## TaNbAu2 (Cmm2)
GGA-PBEsol results
near-Fermi-level density of states (DOS, window half-width ≈ 0.2 eV): 0.743 states/eV per atom
mean magnitude of the group velocity on the Fermi surface: 4.779 10⁵ m/s

## Pb$_{6}$SSe$_{4}$Te (P1), neutral S$_{\mathrm{i}}$ defect, 36-atom cell, from the pure elements
MACE-MPA-0 (machine-learned potential) results
E$_{form}$: 0.73 eV

## Au$_{3}$Pd$_{3}$Sc (R-3), (10-11)-oriented surface, 11.8 Å film
HSE results
near-Fermi-level density of states (DOS, window half-width ≈ 0.2 eV): 0.295 states/eV per atom

## Sn$_{4}$PbMgSe$_{6}$ (P2/m), neutral V$_{\mathrm{Se}}$ defect (site 3 of 4), 24-atom cell
r²SCAN results
calculated electronic gap between occupied and empty levels: 0.121 eV

## AuTa$_{4}$SiC$_{2}$ (P-6m2), (11-20)-oriented surface, 7.9 Å film
r2SCAN+D3(BJ) results
calculated VBM–CBM gap: 0.00 eV

## MoNi2Si3 (R3m), (11-20) surface, 3.7 Å film
HSE results
near-Fermi-level density of states (DOS, window half-width ≈ 0.2 eV): 0.319 states/eV per atom

## BeZnSn2As4 (I-4), Bi substituting for Sn (site 1 of 2), 1 in 10
PBEsol+U results
remark: doubtful: the moment doesn't fit the electron count, so bands are partly filled on this k-mesh
total magnetic moment per cell: 0.805 μ_B
maximum site-projected spin moment: 0.065 μ_B

## Zn$_{2}$Mg$_{2}$BaGe$_{2}$ (R-3m), (11-20)-oriented surface, 6.7 Å film
r²SCAN results
mean nearest-neighbour (NN) spacing: 2.745 Å
film thickness t from the outermost nuclear positions: 4.848 Å
separation of the closest pair of atoms: 2.553 Å